Calculated properties

crystal; theory; remark; result
tetragonal BaAu2O4(112) covered by cubic Ta(110); r2SCAN+rVV10 with HSE06 band edges; this method failed a lab check: a barrier's change between two metals on one substrate; "Schottky barrier to the conduction band 1.51 eV; Schottky barrier to the valence band 1.50 eV"
monoclinic TaAs2(20-1) grown on tetragonal Ga2AsP(100) [zincblende (110)]; r2SCAN+rVV10; this method failed a lab check: work of separation; interfacial work of separation 0.929 J/m²